Calculations on SmNi2P2 in Fmmm (+1% biaxial strain in the (001) plane) with DFT-PBEsol yield a cell volume per atom of 14.2 Å^3/atom.